Computed values

We ran r²SCAN on Cr solute atom at the [1-10]-axis Σ3 symmetric tilt CSL boundary on the (111) plane of bcc Mo (lowest-energy interstitial site, one solute atom per 0.69 nm²) (remark: this method missed its lab check) and found that its E_seg relative to a substitutional site in bulk Mo (negative if bound) is -0.32 eV.